First-principles data

short-circuited IrO$_2$(101)/ZnO(0001)/IrO$_2$(101) capacitor with a wurtzite film and O-terminated electrodes, 8 cation planes thick, rutile IrO2 strained to fit the film, abrupt single-domain model, at the interface that the polarization points toward
functional: r²SCAN+rVV10
remark: not checked against measurements
areal density of Zn(film)–O(electrode) contacts: 8.3 per nm²
shortest contact distance between film Zn and electrode O atoms: 1.96 Å
mean interfacial bond length between film Zn and electrode O: 2.02 Å
areal density of Zn(film)–Ir(electrode) contacts: 5.5 per nm²
shortest contact distance between film Zn and electrode Ir atoms: 2.59 Å
mean interfacial bond length between film Zn and electrode Ir: 2.74 Å